## zinc telluride (ZnTe), migration of the Sb interstitial, 1- charge state
RPA+ on r²SCAN's orbitals results
remark: The final single points moved r2SCAN's barrier by +0.14 eV, so it depends on the k-points, or on which electronic state a run finds; this method missed its lab check
barrier to long-range migration in 3D: 0.49 eV

## KAuSe (space group Cmcm), K-site Ba, defect formation energy minimized over growth conditions
r²SCAN+rVV10 with HSE06 band edges results
formation energy E_f of the defect with charge +1 for a Fermi level at the top of the valence band: -0.11 eV
formation energy E_f of the defect with charge -1 for a Fermi level at the top of the valence band: 4.47 eV

## Cu₂BeSnSe₄ (space group I4̄), Sn-site Al
HSE06 hybrid DFT results
acceptor level (0/1-) above E_v: 0.06 eV
acceptor level (0/1-) below E_c: 1.14 eV

## NaCl-type manganese mononitride, isolated Al solute atom
r2SCAN meta-GGA results
remark: it replaces Mn
ΔH_sol at saturation: 0.77 eV
solute-induced volume change: -1.1 Å³ per solute atom

## Mg₆Se₅S (space group C2/m), Mg interstitial
r²SCAN with HSE06 band edges results
remark: further charges may be stable
ZPL (h⁺ capture at q = +1): 2.61 eV
Franck-Condon shift d_FC for capture of a hole by a center of charge +1: 0.66 eV
mean phonon energy ħω for hole capture at q = +1: 28 meV
lower bound to the Huang-Rhys S factor for hole capture at a centre in charge state +1: 23.7
classical activation barrier to radiationless hole capture at a centre of charge +1: 1.43 eV
emission peak energy for radiative hole capture in charge state +1: 1.94 eV

## SrMgSi₂(100) surface (space group Pnma), terminated by Mg over Si
r2SCAN meta-GGA results
electron work function: 3.7 eV

## Sr₂BN₂I(210) surface (space group P2₁/m), terminated by 2 N over SrN₂, from the bulk band edges
r2SCAN meta-GGA results
E_vac − E_VBM: 4.5 eV

## lead orthoarsenate (Pb₃(AsO₄)₂) (space group R3̄m), (101̄4) surface, terminated by O over 2 O, As and Pb
r2SCAN meta-GGA results
depth of empty surface states below the conduction band minimum: 0.19 eV
half the trace of the surface stress tensor (tensile positive): 0.0 N/m

## InGaS₃ (space group Cmc2₁), Ga interstitial
r²SCAN+rVV10 with HSE06 band edges results
remark: further charges may be stable
zero-phonon line for electron capture in charge state +2: 1.50 eV
relaxation energy for electron capture in charge state +2: 0.34 eV
⟨ħω⟩ (e⁻ capture, initial q = +2): 29 meV
lower bound to the Huang-Rhys S factor for electron capture at a centre in charge state +2: 11.6
classical barrier for nonradiative electron capture in the +2 charge state: 1.00 eV
luminescence peak if a centre of charge +2 captures an electron radiatively: 1.16 eV

## ordered Mg₀.₅Hg₀.₅O(112̄0) surface (space group R3̄m), terminated by MgHgO₂ over MgHgO₂, from the bulk band edges
HSE06 hybrid DFT results
E_vac − E_VBM: 6.5 eV

## monoclinic hafnium dioxide, Hf vacancy (V_Hf) diffusion, 4- charge state
r2SCAN meta-GGA results
remark: not checked against measurements
1NN hop barrier (d = 3.31 Å): 2.22 eV

## ScAlTeO₆(101̄2) surface (space group P3̄1c), terminated by 2 O over 2 O and AlTe, from the bulk band edges
r2SCAN meta-GGA results
E_vac − E_VBM: 8.0 eV